Computed values

Calculations on a neutral missing Zr atom in Zn3Zr2Hf (P4/mmm) (24-atom cell, chemical potentials of the pure elements) with r2SCAN-L (remark: doubtful: it includes the strain energy of another functional's geometry) yield a defect formation energy of 2.09 eV.

With HSE06, we obtain for neutral interstitial S in CdBeSSe (P3m1) (36-atom cell, chemical potentials of the pure elements) (remark: doubtful: it includes the strain energy of another functional's geometry) a defect formation energy of 0.00 eV.

With r2SCAN+rVV10, we obtain for neutral interstitial Rb in FeRbCs2F6 (Fm-3m) (30-atom cell, chemical potentials of the pure elements) (remark: doubtful: it includes the strain energy of another functional's geometry) a defect formation energy of 1.06 eV.

With PBEsol, we obtain for a neutral missing Cu atom in Cu3Au (P63/mmc) (24-atom cell, Au-rich growth conditions) (remark: doubtful) a defect formation energy of 0.86 eV.

Calculations on a neutral missing Ac atom in actinium oxide (P-3m1) (30-atom cell, Ac-rich growth conditions) with r2SCAN+D3(BJ) (remark: doubtful: it includes the strain energy of another functional's geometry) yield a defect formation energy of 13.22 eV.

With HSE06, we obtain for neutral interstitial I in SrI4 (P-1) (30-atom cell, I-rich growth conditions) a defect formation energy of 0.98 eV.

With PET-OMAD-S (machine-learned potential), we obtain for a neutral missing Sn atom (site 3 of 3) in Sn4Ga3MgSr2 (C222) (30-atom cell, chemical potentials of the pure elements) (remark: doubtful) a defect formation energy of 0.45 eV.

Calculations on a neutral missing Ga atom (next to 6 Ga, 4 Pt and 4 Ru) in Ga3PtRu2 (P4/mmm) (24-atom cell, chemical potentials of the pure elements) with r2SCAN yield a defect formation energy of 2.20 eV.

With r2SCAN+rVV10, we obtain for a neutral missing Pt atom in PtZr2S6 (P-3m1) (36-atom cell, chemical potentials of the pure elements) a defect formation energy of 4.13 eV.

Calculations on a neutral missing Ge atom (site 4 of 6) in Sn7Ge6Si3 (Pm) (32-atom cell, chemical potentials of the pure elements) with HSE06 (remark: doubtful: it includes the strain energy of another functional's geometry) yield a defect formation energy of 1.30 eV.

Calculations on a neutral Sb-on-Al antisite (next to 4 Sb) in Ga2Al4AsSb5 (C2) (36-atom cell, from the pure elements) with PBEsol yield a defect formation energy of 1.69 eV.

With PBEsol+D3, we obtain for a neutral missing Ga atom (next to 3 P and 1 Sb) in Ga5P4Sb (I-4) (30-atom cell, chemical potentials of the pure elements) (remark: doubtful: it includes the strain energy of another functional's geometry) a defect formation energy of 3.41 eV.